Calculated properties

Formula; Symmetry; Case; Method; Result; expt.
Ge8Sr7U; Cmm2, no. 35; -; GGA-PBE; "density 5.23 g/cm³; energy above competing phases 81 meV/atom; cohesive energy 3.46 eV/atom; states at Fermi level 0.57 per eV per atom"; -
HMgPd2; P6222, no. 180; -; r²SCAN; "density 7.85 g/cm³; cohesive energy 3.51 eV/atom; states at Fermi level 0.19 per eV per atom"; -
K9(CN2)4(N3); P1; -; r²SCAN; "density 2.04 g/cm³; energy above competing phases 34 meV/atom; cohesive energy 4.28 eV/atom"; -
Co3O9V2; P-1, no. 2; -; r²SCAN; "density 4.32 g/cm³; energy above competing phases 99 meV/atom; cohesive energy 5.32 eV/atom"; -
AgCaTeF; P4/nmm; -; r2SCAN+rVV10; "density 5.98 g/cm³; cohesive energy 4.28 eV/atom"; -
NbNi2ScSn2; R3m, no. 160; -; r²SCAN; "density 7.44 g/cm³; cohesive energy 4.90 eV/atom; states at Fermi level 0.372 per eV per atom"; -
B-type holmium oxide; -; -; GGA-PBE; "density 9.13 g/cm³; energy above competing phases 46 meV/atom"; Ho2O3 (Ia-3): density 8.41 g/cm³
MgNi2O6Te; R3, no. 146; -; r2SCAN+U; "density 5.78 g/cm³; energy above competing phases -9 meV/atom"; -
wurtzite-stannite Cu2MnS4Si; -; -; r²SCAN; "density 3.82 g/cm³; energy above competing phases -9 meV/atom; cohesive energy 4.15 eV/atom"; density 3.8 g/cm³ (orthorhombic)
AlCaFeTe4; P3m1, no. 156; -; GGA-PBE; "density 4.41 g/cm³; energy above competing phases 194 meV/atom; cohesive energy 3.34 eV/atom"; -
AsCoV; Pnma, no. 62; -; r²SCAN; "density 7.95 g/cm³; energy above competing phases -2 meV/atom; cohesive energy 4.53 eV/atom"; -
Rb4BaS3; Imm2; no spin; r²SCAN; "density 2.83 g/cm³; cohesive energy 3.17 eV/atom"; -
potassium oxalate; Pbam, no. 55; -; r²SCAN; "density 2.43 g/cm³; cohesive energy 5.22 eV/atom"; -
Cs2VF4; I4/mmm; -; r2SCAN+U; "density 4.85 g/cm³; energy above competing phases -27 meV/atom"; -
Fe4NiP; P-3m1, no. 164; -; r²SCAN; "density 7.73 g/cm³; energy above competing phases 101 meV/atom; cohesive energy 4.57 eV/atom; states at Fermi level 0.40 per eV per atom"; -
NaO3Os; Im-3, no. 204; -; r²SCAN; "density 7.92 g/cm³; energy above competing phases 19 meV/atom; cohesive energy 4.97 eV/atom"; -